Calculated properties

IrWNbTa$_{2}$ in Fmm2; DFT-LDA (remark: doubtful: it includes the strain energy of another functional's geometry); E$_{mix}$ (ref. Ta$_{2}$W$_{2}$Ir and Ta$_{2}$Nb$_{2}$Ir, both I4/mmm): -24.72 meV/atom